Computed values

PBEsol run on alpha-Cr finished: mean density of states in a window of roughly ±0.4 eV centred on EF = 0.788 states/eV per atom